DFT-r2SCAN gives RhPdB (Fdd2, #43) a plasma frequency ωp of 3.62 eV, a Fermi-surface rms average of vF of 3.89 ×10⁵ m/s, a resistivity–mean free path product (ρλ) of 15.7 ×10⁻¹⁶ Ω m², a minimum plasma frequency of 3.16 eV, a maximum Drude plasma frequency of 4.10 eV and a resistivity–mean free path product along the best axis of 12.6 ×10⁻¹⁶ Ω m².

r2SCAN+rVV10 gives BaN (C2/m, #12) a plasma frequency ωp of 2.58 eV, a Fermi-surface rms average of vF of 3.35 ×10⁵ m/s, a resistivity–mean free path product (ρλ) of 26.3 ×10⁻¹⁶ Ω m², a minimum plasma frequency of 1.07 eV, a maximum Drude plasma frequency of 3.66 eV and a resistivity–mean free path product along the best axis of 13.2 ×10⁻¹⁶ Ω m².

DFT-r2SCAN predicts that PdCu2Au (Pmmn) has a plasma frequency ωp of 6.59 eV, a Fermi-surface rms average of vF of 9.25 ×10⁵ m/s, a resistivity–mean free path product (ρλ) of 10.8 ×10⁻¹⁶ Ω m², a minimum plasma frequency of 6.27 eV, a maximum Drude plasma frequency of 6.76 eV and a resistivity–mean free path product along the best axis of 10.3 ×10⁻¹⁶ Ω m².

DFT-r2SCAN gives Sc4Co3Ag (P4/mmm) a plasma frequency ωp of 3.29 eV, a Fermi-surface rms average of vF of 4.28 ×10⁵ m/s, a resistivity–mean free path product (ρλ) of 21.4 ×10⁻¹⁶ Ω m², a minimum plasma frequency of 1.15 eV, a maximum Drude plasma frequency of 3.95 eV and a resistivity–mean free path product along the best axis of 15.3 ×10⁻¹⁶ Ω m².

DFT-r2SCAN predicts that PdAu3Sn4 (P2/c) has a plasma frequency ωp of 6.17 eV, a Fermi-surface rms average of vF of 9.14 ×10⁵ m/s, a resistivity–mean free path product (ρλ) of 12.6 ×10⁻¹⁶ Ω m², a minimum plasma frequency of 5.63 eV, a maximum Drude plasma frequency of 6.63 eV and a resistivity–mean free path product along the best axis of 11.1 ×10⁻¹⁶ Ω m².

DFT-r2SCAN gives Sc2V4Zn3C3 (C2/c, #15) a plasma frequency ωp of 2.21 eV, a Fermi-surface rms average of vF of 2.11 ×10⁵ m/s, a resistivity–mean free path product (ρλ) of 22.8 ×10⁻¹⁶ Ω m², a minimum plasma frequency of 1.84 eV, a maximum Drude plasma frequency of 2.61 eV and a resistivity–mean free path product along the best axis of 16.9 ×10⁻¹⁶ Ω m².

DFT-r2SCAN gives AuSn2P (R-3m, #166) a plasma frequency ωp of 7.17 eV, a Fermi-surface rms average of vF of 12.2 ×10⁵ m/s, a resistivity–mean free path product (ρλ) of 12.2 ×10⁻¹⁶ Ω m², a minimum plasma frequency of 7.06 eV, a maximum Drude plasma frequency of 7.38 eV and a resistivity–mean free path product along the best axis of 11.6 ×10⁻¹⁶ Ω m².

DFT-r2SCAN predicts that ScMo2AlC2 (P63/mmc) has a plasma frequency ωp of 2.75 eV, a Fermi-surface rms average of vF of 2.67 ×10⁵ m/s, a resistivity–mean free path product (ρλ) of 21.0 ×10⁻¹⁶ Ω m², a minimum plasma frequency of 2.33 eV, a maximum Drude plasma frequency of 2.93 eV and a resistivity–mean free path product along the best axis of 19.3 ×10⁻¹⁶ Ω m².

DFT-r2SCAN gives La8Co3Ir2 (C2/m, #12) a plasma frequency ωp of 2.41 eV, a Fermi-surface rms average of vF of 3.19 ×10⁵ m/s, a resistivity–mean free path product (ρλ) of 29.0 ×10⁻¹⁶ Ω m², a minimum plasma frequency of 2.32 eV, a maximum Drude plasma frequency of 2.46 eV and a resistivity–mean free path product along the best axis of 28.3 ×10⁻¹⁶ Ω m².

DFT-r2SCAN gives Y4GaSe3 (Pm-3m, #221) a plasma frequency ωp of 3.29 eV, a Fermi-surface rms average of vF of 5.77 ×10⁵ m/s and a resistivity–mean free path product (ρλ) of 29.9 ×10⁻¹⁶ Ω m².

DFT-r2SCAN predicts that CaNiGa (P4/nmm, #129) has a plasma frequency ωp of 4.28 eV, a Fermi-surface rms average of vF of 4.44 ×10⁵ m/s, a resistivity–mean free path product (ρλ) of 12.5 ×10⁻¹⁶ Ω m², a minimum plasma frequency of 2.94 eV, a maximum Drude plasma frequency of 4.81 eV and a resistivity–mean free path product along the best axis of 9.89 ×10⁻¹⁶ Ω m².

DFT-r2SCAN predicts that La2Rh2Sb (Immm, #71) has a plasma frequency ωp of 3.23 eV, a Fermi-surface rms average of vF of 4.50 ×10⁵ m/s, a resistivity–mean free path product (ρλ) of 22.7 ×10⁻¹⁶ Ω m², a minimum plasma frequency of 2.11 eV, a maximum Drude plasma frequency of 4.54 eV and a resistivity–mean free path product along the best axis of 12.6 ×10⁻¹⁶ Ω m².

DFT-r2SCAN gives TiTaCuAu (P4mm, #99) a plasma frequency ωp of 3.33 eV, a Fermi-surface rms average of vF of 4.15 ×10⁵ m/s, a resistivity–mean free path product (ρλ) of 19.5 ×10⁻¹⁶ Ω m², a minimum plasma frequency of 1.67 eV, a maximum Drude plasma frequency of 3.91 eV and a resistivity–mean free path product along the best axis of 14.2 ×10⁻¹⁶ Ω m².

DFT-r2SCAN predicts that Sc5PtIn4 (P4/mmm, #123) has a plasma frequency ωp of 3.98 eV, a Fermi-surface rms average of vF of 4.65 ×10⁵ m/s, a resistivity–mean free path product (ρλ) of 16.0 ×10⁻¹⁶ Ω m², a minimum plasma frequency of 3.54 eV, a maximum Drude plasma frequency of 4.18 eV and a resistivity–mean free path product along the best axis of 14.7 ×10⁻¹⁶ Ω m².

DFT-r2SCAN predicts that HfTi4Mn (C2/m) has a plasma frequency ωp of 2.73 eV, a Fermi-surface rms average of vF of 2.60 ×10⁵ m/s, a resistivity–mean free path product (ρλ) of 18.3 ×10⁻¹⁶ Ω m², a minimum plasma frequency of 2.41 eV, a maximum Drude plasma frequency of 3.23 eV and a resistivity–mean free path product along the best axis of 13.6 ×10⁻¹⁶ Ω m².

DFT-r2SCAN predicts that MnAgAuZn (F-43m) has a plasma frequency ωp of 7.77 eV, a Fermi-surface rms average of vF of 10.2 ×10⁵ m/s, a resistivity–mean free path product (ρλ) of 8.92 ×10⁻¹⁶ Ω m² and a current spin polarisation P of 36 %.

DFT-r2SCAN predicts that Ca3Zn8Ga (R3m) has a plasma frequency ωp of 4.41 eV, a Fermi-surface rms average of vF of 6.26 ×10⁵ m/s, a resistivity–mean free path product (ρλ) of 16.9 ×10⁻¹⁶ Ω m², a minimum plasma frequency of 4.28 eV, a maximum Drude plasma frequency of 4.48 eV and a resistivity–mean free path product along the best axis of 15.9 ×10⁻¹⁶ Ω m².

DFT-r2SCAN gives Mg17IrAl11 (Cm, #8) a plasma frequency ωp of 3.37 eV, a Fermi-surface rms average of vF of 4.98 ×10⁵ m/s, a resistivity–mean free path product (ρλ) of 23.3 ×10⁻¹⁶ Ω m², a minimum plasma frequency of 3.24 eV, a maximum Drude plasma frequency of 3.53 eV and a resistivity–mean free path product along the best axis of 21.2 ×10⁻¹⁶ Ω m².

DFT-r2SCAN predicts that ZrVCo (Imma) has a plasma frequency ωp of 3.54 eV, a Fermi-surface rms average of vF of 2.85 ×10⁵ m/s, a resistivity–mean free path product (ρλ) of 12.0 ×10⁻¹⁶ Ω m², a minimum plasma frequency of 3.45 eV, a maximum Drude plasma frequency of 3.63 eV and a resistivity–mean free path product along the best axis of 10.9 ×10⁻¹⁶ Ω m².

DFT-r2SCAN gives BaMg2In2 (I4/mmm, #139) a plasma frequency ωp of 4.62 eV, a Fermi-surface rms average of vF of 7.53 ×10⁵ m/s, a resistivity–mean free path product (ρλ) of 17.9 ×10⁻¹⁶ Ω m², a minimum plasma frequency of 4.25 eV, a maximum Drude plasma frequency of 5.26 eV and a resistivity–mean free path product along the best axis of 15.0 ×10⁻¹⁶ Ω m².

DFT-r2SCAN gives ScHfFeRu (F-43m, #216) a plasma frequency ωp of 4.07 eV, a Fermi-surface rms average of vF of 4.04 ×10⁵ m/s and a resistivity–mean free path product (ρλ) of 13.0 ×10⁻¹⁶ Ω m².

DFT-r2SCAN gives Ca2Sn3 (P4/mbm, #127) a plasma frequency ωp of 4.13 eV, a Fermi-surface rms average of vF of 6.88 ×10⁵ m/s, a resistivity–mean free path product (ρλ) of 20.8 ×10⁻¹⁶ Ω m², a minimum plasma frequency of 3.41 eV, a maximum Drude plasma frequency of 4.44 eV and a resistivity–mean free path product along the best axis of 19.2 ×10⁻¹⁶ Ω m².

DFT-r2SCAN gives Rb5ThO5 (C2/m, #12) a plasma frequency ωp of 0.68 eV, a Fermi-surface rms average of vF of 0.67 ×10⁵ m/s, a resistivity–mean free path product (ρλ) of 80.0 ×10⁻¹⁶ Ω m², a minimum plasma frequency of 0.31 eV, a maximum Drude plasma frequency of 0.98 eV and a resistivity–mean free path product along the best axis of 43.6 ×10⁻¹⁶ Ω m².

DFT-r2SCAN predicts that YPd5Ga2 (I4/mmm, #139) has a plasma frequency ωp of 3.90 eV, a Fermi-surface rms average of vF of 6.34 ×10⁵ m/s, a resistivity–mean free path product (ρλ) of 22.0 ×10⁻¹⁶ Ω m², a minimum plasma frequency of 3.07 eV, a maximum Drude plasma frequency of 4.26 eV and a resistivity–mean free path product along the best axis of 18.3 ×10⁻¹⁶ Ω m².

DFT-r2SCAN predicts that Y8As3Se5 (R-3m) has a plasma frequency ωp of 4.19 eV, a Fermi-surface rms average of vF of 6.66 ×10⁵ m/s, a resistivity–mean free path product (ρλ) of 19.7 ×10⁻¹⁶ Ω m², a minimum plasma frequency of 4.00 eV, a maximum Drude plasma frequency of 4.29 eV and a resistivity–mean free path product along the best axis of 18.9 ×10⁻¹⁶ Ω m².

DFT-r2SCAN predicts that VNiRuIr (Pmmm, #47) has a plasma frequency ωp of 5.37 eV, a Fermi-surface rms average of vF of 5.21 ×10⁵ m/s, a resistivity–mean free path product (ρλ) of 9.65 ×10⁻¹⁶ Ω m², a minimum plasma frequency of 4.72 eV, a maximum Drude plasma frequency of 5.94 eV and a resistivity–mean free path product along the best axis of 7.93 ×10⁻¹⁶ Ω m².

r2SCAN+rVV10 gives rock-salt YBi a plasma frequency ωp of 2.21 eV, a Fermi-surface rms average of vF of 7.16 ×10⁵ m/s and a resistivity–mean free path product (ρλ) of 74.0 ×10⁻¹⁶ Ω m².

DFT-r2SCAN gives Sc2MgZr2 (P-3m1, #164) a plasma frequency ωp of 2.47 eV, a Fermi-surface rms average of vF of 2.85 ×10⁵ m/s, a resistivity–mean free path product (ρλ) of 24.5 ×10⁻¹⁶ Ω m², a minimum plasma frequency of 0.84 eV, a maximum Drude plasma frequency of 2.97 eV and a resistivity–mean free path product along the best axis of 17.2 ×10⁻¹⁶ Ω m².

DFT-r2SCAN gives ThMn4Al8 (I4/mmm, #139) a plasma frequency ωp of 2.40 eV, a Fermi-surface rms average of vF of 2.79 ×10⁵ m/s, a resistivity–mean free path product (ρλ) of 27.3 ×10⁻¹⁶ Ω m², a minimum plasma frequency of 2.37 eV, a maximum Drude plasma frequency of 2.45 eV and a resistivity–mean free path product along the best axis of 25.8 ×10⁻¹⁶ Ω m².

r2SCAN+rVV10 predicts that Ba2RhCu (R3m) has a plasma frequency ωp of 2.06 eV, a Fermi-surface rms average of vF of 4.30 ×10⁵ m/s, a resistivity–mean free path product (ρλ) of 52.0 ×10⁻¹⁶ Ω m², a minimum plasma frequency of 1.81 eV, a maximum Drude plasma frequency of 2.50 eV and a resistivity–mean free path product along the best axis of 36.6 ×10⁻¹⁶ Ω m².

DFT-r2SCAN gives Nb6VCu (I4/mmm, #139) a plasma frequency ωp of 4.09 eV, a Fermi-surface rms average of vF of 3.65 ×10⁵ m/s, a resistivity–mean free path product (ρλ) of 11.9 ×10⁻¹⁶ Ω m², a minimum plasma frequency of 2.77 eV, a maximum Drude plasma frequency of 4.61 eV and a resistivity–mean free path product along the best axis of 9.47 ×10⁻¹⁶ Ω m².

DFT-r2SCAN predicts that VMo3Cr4 (Pmmm, #47) has a plasma frequency ωp of 5.80 eV, a Fermi-surface rms average of vF of 6.54 ×10⁵ m/s, a resistivity–mean free path product (ρλ) of 10.2 ×10⁻¹⁶ Ω m², a minimum plasma frequency of 5.48 eV, a maximum Drude plasma frequency of 6.02 eV and a resistivity–mean free path product along the best axis of 9.46 ×10⁻¹⁶ Ω m².